gas-phase reaction Sr(NH2)2 → Sr(NH2) + NH2 by PBE0-D3(BJ) → initial-state Sr-N bond length for the ligand that is lost 2.286 angstrom, total Mayer-Wiberg bond order to the leaving ligand 0.42, inverse compliance constant of the breaking bond 159 N/m, total Bader charge of the departing ligand in the reactant complex -0.80 e, electronic dissociation energy to frozen fragments 299 kJ/mol